Pb2SbNbO6 [Amm2] by PBE0@PBE → calculated smallest direct gap 2.212 eV
Hg3Zn5S8 [Pm], +1% uniaxial strain along [010] by DFT (LDA) → volume 20.8 A^3/atom